Calculated properties

* Ta5W2 (0001) surface (R-3m), 6.5 Å film: HISS workfunction 3.64 eV